## ordered MoS0.5Te1.5 in P-6m2, #187, P3m1-type order, 12% pairs of dissimilar atoms
LAK results
remark: doubtful: it includes the strain energy of another functional's geometry
E_form: -0.34 eV/atom

## Zr4PdPtNi2Si4 in Pm, #6
AM05 results
remark: doubtful: it includes the strain energy of another functional's geometry
E_form: -0.88 eV/atom

## MgBeCd2Te4 in P3m1
AM05 results
E_form: -0.41 eV/atom

## barium lanthanum manganese sulfide BaLaMn2S5 in P4/mmm, #123
PBEsol results
E_form: -1.38 eV/atom

## ordered Al0.5Ga0.5B2 in Fmm2, #42
PBEsol results
E_form: 0.14 eV/atom

## Pt3Pd4Ge4 in P3m1
PET-OMat-S (machine-learned potential) results
E_form: -0.37 eV/atom

## copper bismuth sulfide Cu3BiS4 in P-43m, #215
HSE06 results
remark: doubtful: it includes the strain energy of another functional's geometry
E_form: -0.21 eV/atom

## ordered Ge0.25Sn0.75 in Pmmn, #59
MACE-MPA-0 (machine-learned potential) results
E_form: 0.04 eV/atom

## TiSTe in R-3m, #166
rev-vdW-DF2 results
E_form: -1.11 eV/atom

## intermetallic Ru3CuGa4 in R-3m, #166
SevenNet-l3i5 (machine-learned potential) results
E_form: -0.25 eV/atom

## hafnium iron platinum silicide HfFePtSi2 in I-4m2, #119
LDA results
E_form: -0.79 eV/atom

## KGaSnS4 in I-4
SCAN results
E_form: -0.87 eV/atom

## BiAsSe3 in P21/m
PBEsol+D3(BJ) results
remark: doubtful: it includes the strain energy of another functional's geometry
E_form: -0.15 eV/atom

## vanadium nickel germanide VNiGe in P-6m2, #187
r2SCAN results
E_form: -0.26 eV/atom

## intermetallic IrCu4Ag4 in I4/mmm, #139
HSE06 results
E_form: 0.21 eV/atom

## intermetallic TiCo4Pt in F-43m, #216
revTPSS results
remark: doubtful: it includes the strain energy of another functional's geometry
E_form: -0.27 eV/atom

## intermetallic Nb3Zr3VBi2 in P-62m, #189
SOGGA results
E_form: -0.16 eV/atom

## La2NAs in P4/nmm, #129
rSCAN results
remark: doubtful: it includes the strain energy of another functional's geometry
E_form: -1.64 eV/atom

## intermetallic WPd7 in I4/mmm, #139
MACE-MPA-0 (machine-learned potential) results
E_form: -0.08 eV/atom

## Au5Ag4Sn in P3m1
PBEsol results
E_form: 0.10 eV/atom

## K2SrMnV2O8 in P-3m1, #164
PBEsol results
E_form: -2.40 eV/atom

## CaLaZn in I4mm
r2SCAN+rVV10 results
remark: doubtful: it includes the strain energy of another functional's geometry
E_form: -0.18 eV/atom

## TaWNb2Si4P4 in I4mm, #107
r2SCAN results
E_form: -0.58 eV/atom

## intermetallic YPdAl5 in P4/mmm, #123
PBEsol results
E_form: -0.54 eV/atom